Simulation summary

With r2SCAN, we obtain for a Ga atom (bonded to 4 O; 3.70 Å from the defect) at an O vacancy (charge +2; the missing O was bonded to 1 In and 2 Zn; nearest metals In at 2.3 Å, Zn at 2.5 Å, Zn at 2.8 Å, Ga at 3.2 Å and Ga at 3.4 Å) in underdense amorphous InGaZnO4 of density 4.75 g/cm³ (remark: such values missed their lab check; a learned potential made the glass; the sign means little, as η is near 1) a C_Q(⁷¹Ga) of 13.6 MHz and an EFG tensor asymmetry of 0.91.